DFT results

## bare Ir(111), C atom (bonded to 3 H and N; C-N 1.44 Å) of intact adsorbed Al(NMe2)3, coverage 0.98 per nm²
r2SCAN on r2SCAN+rVV10 geometries results
ground-state QTAIM charge of C: 0.41 e
QTAIM charge of C in the presence of the core hole, including the hole's charge: -0.74 e
Bader electrons gained by the adsorbate upon core-hole creation (overestimates the charge transfer): 0.45

## alpha-Al2O3 (space group R-3c), N on O's site next to Zr on Al's site, charge +1, spin 1/2, about C1 symmetry, nucleus: O with 3 Al at 1.85 to 2.01 Å and 1 Zr at 1.97 Å, 4.07 Å from the atom with the most spin
PBEsol on HSE06 geometries results
isotropic ¹⁷O HFCC: -3.96 MHz
A_dip(¹⁷O) (A∥ = A_iso + 2A_dip): -4.44 MHz
CQ(¹⁷O): 2.23 MHz
integrated spin magnetization in the atom's Voronoi volume: 0.025 electrons

## formation of SiCH3* and H* from adsorbed SiHCH3 on (010)-oriented ScSi with Sc/Si surface termination (Miller indices for c < a < b)
harmonic transition-state theory on r2SCAN+rVV10//rev-vdW-DF2 results
remark: the same calculation in rev-vdW-DF2 missed its lab check on barriers
log10 of the forward rate constant in s⁻¹ at 200 °C: 8.2
log10 of the forward rate constant in s⁻¹ at 300 °C: 9.0
log10 of the forward rate constant in s⁻¹ at 400 °C: 9.6
common logarithm of the rate constant of the back reaction in s⁻¹ per site, at 300 °C and unit coverages: 7.2

## amorphous gallium-zinc oxide (1:1 Ga:Zn), O atom (bonded to 1 Ga and 3 Zn; 3.44 Å from the defect) at an O vacancy (charge 0; the missing O was bonded to 2 Ga and 1 Zn; nearest metals Ga at 1.4 Å, Zn at 1.9 Å, Ga at 2.0 Å, Ga at 3.3 Å and Ga at 3.4 Å)
r2SCAN results
remark: not checked against measurements; a learned potential made the glass; with the core hole its sign may differ
O 1s XPS binding energy shift (initial-state approximation) referenced to the mean of all O sites in the defect-free film: 0.24 eV
initial-state O 1s core-level binding energy shift relative to the same atom in the defect-free structure: -0.33 eV